monoclinic Sn2Cd2AsSb3 (C2, no. 5)
functional: PET-MAD-S 1.6 (machine-learned potential)
volume per atom: 33.1 Å^3/atom

rhombohedral TiBi2CaO6 (R3, no. 146), P = 8 GPa
functional: HSE06
calculated minimum direct band gap: 4.093 eV

tetragonal ZnPt4Co (P4/mmm, no. 123)
functional: HISS
net spin moment: 0.44 Bohr magnetons per atom

orthorhombic SrBa3O4 (Amm2, no. 38)
functional: PBEsol
directional harmonic mean hole mass ⟨1/mh*⟩⁻¹: 1.924 mₑ

cubic Sc4C3 (I-43d, no. 220), +1.5% equibiaxial strain in (001)
functional: LDA
calculated minimum direct band gap: 0.325 eV

tetragonal La2SrTe2F4 (I4/mmm, no. 139), +2% [001] uniaxial strain, lateral dimensions fixed
functional: HSE12s
calculated E_gap: 1.37 eV

trigonal RaP2O6 (P-31m, no. 162), at the lattice parameters of RaAs2O6
functional: r2SCAN
Voigt–Reuss–Hill shear modulus: 58.50 GPa
isotropic Young's modulus in the Voigt–Reuss–Hill (VRH) scheme: 138.1 GPa
elastic constant C11: 202.7 GPa
elastic constant C12: 37.69 GPa
elastic constant C13: 11.52 GPa

cubic PbLi2Dy (Fm-3m, no. 225)
functional: LDA
net spin moment: 1.27 Bohr magnetons per atom

IrBiSe (P213)
functional: MS1
electron effective mass: 0.30 mₑ

trigonal Sn3TiSSe7 (P3m1, no. 156), P = 2 GPa
functional: r2SCAN+D3(BJ)
volume change: -5.511 %

monoclinic C14H10 (P2_1, no. 4), P = 2 GPa
functional: HSE06+D3(BJ)
calculated minimum direct band gap: 3.430 eV

Sc3Co2Al4 (P-6), spins ferromagnetic
functional: PBEsol
volume per atom: 16.1 Å^3/atom

rhombohedral VS2H (R3m, no. 160)
functional: r2SCAN
directional harmonic mean hole mass ⟨1/mh*⟩⁻¹: 1.582 mₑ

Nb10PdPt (C2/m)
functional: r2SCAN
bulk modulus K: 192 GPa

trigonal Co2Fe3 (P-3m1, no. 164), -4.5% equibiaxial strain in (0001)
functional: PET-OMat-S (machine-learned potential)
volume per atom: 12.2 Å^3/atom

monoclinic V2La2Si3 (C2/m, no. 12)
functional: PET-OMat-S (machine-learned potential)
Voigt–Reuss–Hill shear modulus: 20.95 GPa
isotropic Young's modulus in the Voigt–Reuss–Hill (VRH) scheme: 56.62 GPa
isotropic Poisson ratio (VRH): 0.351
isotropic aggregate VP: 4.351 km/s
polycrystalline transverse sound velocity: 2.082 km/s
θD^el: 245.9 K